Calculated properties

Crystal	System	Method	Remark	Result
magnesocene adsorbed on clean Mo(110)	molecularly adsorbed at 0.89 per nm²	r²SCAN+rVV10	this method missed its lab check; partly dissociated, with a bond stretched by over 18%	adsorption energy, negative when adsorption is favourable -3.43 eV
RhCl3 adsorbed on Rh(111) precovered with 9.9 CO per nm²	1.01 nm² cell	r²SCAN+rVV10//rev-vdW-DF2	the same calculation in rev-vdW-DF2 missed its lab check on clean surfaces; the slab's lower magnetic state isn't used	surface binding energy of the adsorbate, Eb (negative if bound) -2.46 eV
SiHCl3 adsorbed on Ni/Si-terminated NiSi(111) precovered with 6.9 Cl per nm²	1.16 nm² cell	RPBE//rev-vdW-DF2	the same calculation in rev-vdW-DF2 missed its lab check on clean surfaces	surface binding energy of the adsorbate, Eb (negative if bound) 0.22 eV; ΔE_ads relative to the clean surface (positive = weaker adsorption) 0.01 eV
EtSH adsorbed on Si(111), with one OH on each top Si atom	coverage 0.87 per nm², intact	ωB97M-V//r²SCAN+rVV10	not checked against measurements; an idealized termination	adsorption energy, negative when adsorption is favourable -0.50 eV